Calculated properties

compound, theory, remark, electron barrier [eV], hole barrier [eV]
HfN (100)–single-layer phosphorene interface, r²SCAN+rVV10 with HSE06 band edges, "this method failed a lab check: a barrier's change between two contacts, against spectra", 0.15, 1.368
Ti (0001)–single-layer WSSe (Se side down) interface, r²SCAN+rVV10 with HSE06 band edges, "this method failed a lab check: a barrier's change between two contacts, against spectra", 0.90, 1.03
NbCr2/Cd2SeTe (001), r²SCAN with HSE06 band edges, this method failed its lab check, -0.09, 1.19
InSe (0001) [P-6m2] contacted by orthorhombic IrGe (101), r²SCAN+rVV10 with HSE06 band edges, this method failed a lab check: a barrier's change between two metals on one substrate, 0.03, 1.07